Crystal, Symmetry, System, Theory, "Mg off-site displacement, q = +1 [Å]"
Al7 N8 Sc1, Cm, "Mg atom occupying an Al lattice site (MgAl), ordered-alloy cell, site 2a, N coordination number 4, mean interatomic distance to these N atoms 1.91 Å", DD-RSH-CAM, 0.16